DFT results

Compound	Symmetry	Case	Method	¹⁴N nuclear quadrupole coupling constant [MHz]	N↑ − N↓ in the atom's Voronoi cell [electrons]
wurtzite aluminum nitride	#186	nearest-neighbor Mg(Al)–Mg(Al) pair, charge -1, spin 1/2, about Cs symmetry, nucleus: N with 4 Al at 1.88 to 1.90 Å, 2.94 Å from the atom with the most spin, mean of 2 alike	r²SCAN on HSE06 geometries	0.14	0.029